AuInSSe (I212121) by SevenNet-0 (machine-learned potential) → lowest zone-center optical phonon frequency (negative if imaginary) -32.44 cm-1
Au1 Cs3 I2 (I4/mmm) by GGA-PBEsol → lowest zone-center optical phonon frequency (negative if imaginary) 15.98 cm-1
KAgSe (P4/nmm), +1.8% shear strain between [001] and [110] by HSE06 → lowest zone-center optical phonon frequency (negative if imaginary) 50.57 cm-1
ordered AlP0.4As0.6 (Imm2) by GFN1-xTB (tight binding) → lowest zone-center optical phonon frequency (negative if imaginary) 61.06 cm-1